Computed values

At the r²SCAN level, Na2AuSb (space group Cmcm) shows a density ρ of 5.90 g/cc, an energy relative to competing phases of -51 meV atom⁻¹ and a crystal binding energy relative to isolated atoms of 2.58 eV/atom.